Calculated properties

PBEsol with a finer k-mesh on r²SCAN+rVV10 geometries gives the Rh/o-ZrO$_2$/Rh stack in short circuit ((001)-oriented Pca2_1 film, (111)-oriented metal) (8-cation-layer monodomain film, abrupt interfaces, face-centered cubic rhodium strained to match, cubic fluorite as the polarization reference) (remark: the same calculation in HSE06 missed its lab check) a hole barrier (interface that the polarization points toward) of 1.55 eV.
LDA on r²SCAN+rVV10 geometries gives the Au/o-HfO$_2$/Au stack in short circuit ((001)-oriented Pca2_1 film, (111)-oriented metal) (8-cation-layer monodomain film, abrupt interfaces, face-centered cubic gold strained to match, cubic fluorite as the polarization reference) (remark: the same calculation in HSE06 missed its lab check; an electrode reconstructed) a hole barrier (interface that the polarization points toward) of 1.48 eV.
RPBE on r²SCAN+rVV10 geometries predicts that the Rh/o-Hf$_{0.5}$Zr$_{0.5}$O$_2$/Rh stack in short circuit ((001)-oriented Pca2_1 film, (110)-oriented metal) (thickness = 8 cation planes, ordered alloy configuration, misfit strain applied to the fcc Rh electrodes, abrupt interfaces and a single domain assumed, polarization w.r.t. nonpolar cubic fluorite) (remark: the same calculation in HSE06 missed its lab check) has a hole barrier (interface that the polarization points toward) of 1.72 eV.
r²SCAN+rVV10 gives the Pt/o-Hf$_{0.5}$Zr$_{0.5}$O$_2$/Pt stack in short circuit ((001)-oriented Pca2_1 film, (110)-oriented metal) (thickness = 8 cation planes, ordered alloy configuration, misfit strain applied to the fcc Pt electrodes, abrupt interfaces and a single domain assumed, polarization w.r.t. nonpolar cubic fluorite) (remark: the same calculation in HSE06 missed its lab check; the electrode is strained by up to 5.7%; an electrode reconstructed) a hole barrier (interface that the polarization points toward) of 1.31 eV.